the aqueous reaction HF + AlCl2(AsH2)(H2O) → AsH3 + AlFCl2(H2O) (undissociated molecules at 1 mol/L in pure water, no explicit solvent) was studied in DLPNO-CCSD(T)/CBS//B3LYP-D4 plus ωB97M-V/SMD solvation (remark: checked against only a few measurements; the continuum hydrates HF too weakly), where its ΔG at 25 °C equals -132.5 kJ/mol.